Calculated properties

CaPd5 [P6/mmm], interstitial H; r²SCAN; H binding energy (one added atom): 0.44 eV; effective volume of one added hydrogen atom: -8.1 Å^3; change in total magnetic moment of the cell on adding one H atom: 0.00 μB
ScV₂Al₂₀ [Fd3̄m], interstitial H atom; r²SCAN; H binding energy (one added atom): -0.67 eV; effective volume of one added hydrogen atom: 3.7 Å^3; change in total magnetic moment of the cell on adding one H atom: 0.00 μB
LaThAl6 [P-6m2], interstitial H; r²SCAN; H binding energy (one added atom): -0.12 eV; effective volume of one added hydrogen atom: -0.1 Å^3; change in total magnetic moment of the cell on adding one H atom: 0.00 μB
PaAl₄ [I4/mmm], interstitial H atom; BEEF-vdW; H binding energy (one added atom): -0.15 eV; effective volume of one added hydrogen atom: 2.4 Å^3; change in total magnetic moment of the cell on adding one H atom: -1.46 μB
Gd₂Ni₂Pb [Cmmm], interstitial H atom; r²SCAN; H binding energy (one added atom): 0.50 eV; effective volume of one added hydrogen atom: 1.6 Å^3; change in total magnetic moment of the cell on adding one H atom: 0.04 μB
K₂Pd₆Sb [C2/m], interstitial H atom; r²SCAN; H binding energy (one added atom): 0.69 eV; effective volume of one added hydrogen atom: 4.7 Å^3; change in total magnetic moment of the cell on adding one H atom: 0.00 μB
HfIrGe [Pnma], interstitial H; r²SCAN; H binding energy (one added atom): -0.28 eV; effective volume of one added hydrogen atom: 1.8 Å^3; change in total magnetic moment of the cell on adding one H atom: 0.00 μB
Ta4VC5 [I4/m], interstitial H; r²SCAN; H binding energy (one added atom): -1.58 eV; effective volume of one added hydrogen atom: 3.4 Å^3; change in total magnetic moment of the cell on adding one H atom: 0.15 μB
TiNbC₂ [P4/mmm], interstitial H atom; r²SCAN; H binding energy (one added atom): -1.44 eV; effective volume of one added hydrogen atom: 2.8 Å^3; change in total magnetic moment of the cell on adding one H atom: 0.00 μB
Pd8B [Pmmm], interstitial H; r²SCAN; H binding energy (one added atom): 0.28 eV; effective volume of one added hydrogen atom: 3.7 Å^3; change in total magnetic moment of the cell on adding one H atom: -1.78 μB
HfMoB₄ [Immm], interstitial H atom; r²SCAN; H binding energy (one added atom): -2.17 eV; effective volume of one added hydrogen atom: 3.1 Å^3; change in total magnetic moment of the cell on adding one H atom: 0.00 μB
Pd₃Tl [I4/mmm], interstitial H atom; r²SCAN; H binding energy (one added atom): 0.57 eV; effective volume of one added hydrogen atom: 2.3 Å^3; change in total magnetic moment of the cell on adding one H atom: 0.00 μB
PdGa₂ [Fm3̄m], interstitial H atom; r²SCAN; H binding energy (one added atom): -0.57 eV; effective volume of one added hydrogen atom: -4.6 Å^3; change in total magnetic moment of the cell on adding one H atom: 0.00 μB
Dy₅Pd₂Pb [I4/mcm], interstitial H atom; r²SCAN (remark: 4f moments left out); H binding energy (one added atom): 1.23 eV; effective volume of one added hydrogen atom: 0.1 Å^3; change in total magnetic moment of the cell on adding one H atom: 0.00 μB
CaYPd₆ [P4/mmm], interstitial H atom; r²SCAN; H binding energy (one added atom): 0.54 eV; effective volume of one added hydrogen atom: 2.3 Å^3; change in total magnetic moment of the cell on adding one H atom: 0.00 μB
ZrCu4Al8 [I4/mmm], interstitial H; BEEF-vdW; H binding energy (one added atom): -0.84 eV; effective volume of one added hydrogen atom: 2.8 Å^3; change in total magnetic moment of the cell on adding one H atom: 0.00 μB
CrAlGe [Fdd2], interstitial H atom; r²SCAN; H binding energy (one added atom): -0.40 eV; effective volume of one added hydrogen atom: -5.1 Å^3; change in total magnetic moment of the cell on adding one H atom: 2.96 μB
ScMg₃ [P3̄m1], interstitial H atom; r²SCAN; H binding energy (one added atom): 1.03 eV; effective volume of one added hydrogen atom: 3.6 Å^3; change in total magnetic moment of the cell on adding one H atom: -1.03 μB
HfCu₄Al₈ [I4/mmm], interstitial H atom; r²SCAN; H binding energy (one added atom): -0.76 eV; effective volume of one added hydrogen atom: 3.0 Å^3; change in total magnetic moment of the cell on adding one H atom: 0.00 μB
ErNi2Si2 [I4/mmm], interstitial H; r²SCAN (remark: 4f moments left out); H binding energy (one added atom): -0.34 eV; effective volume of one added hydrogen atom: 2.2 Å^3; change in total magnetic moment of the cell on adding one H atom: 0.00 μB
MoGaAl₄ [C222₁], interstitial H atom; r²SCAN; H binding energy (one added atom): -0.72 eV; effective volume of one added hydrogen atom: 3.0 Å^3; change in total magnetic moment of the cell on adding one H atom: 0.00 μB
ScPdGa₄ [Cmcm], interstitial H atom; r²SCAN; H binding energy (one added atom): -0.55 eV; effective volume of one added hydrogen atom: 5.7 Å^3; change in total magnetic moment of the cell on adding one H atom: 0.00 μB
La₃Pd₄ [R3̄], interstitial H atom; r²SCAN; H binding energy (one added atom): 0.23 eV; effective volume of one added hydrogen atom: 4.0 Å^3; change in total magnetic moment of the cell on adding one H atom: 0.00 μB
TbRhSi₃ [I4mm], interstitial H atom; r²SCAN (remark: 4f moments left out); H binding energy (one added atom): -0.68 eV; effective volume of one added hydrogen atom: 4.7 Å^3; change in total magnetic moment of the cell on adding one H atom: 0.00 μB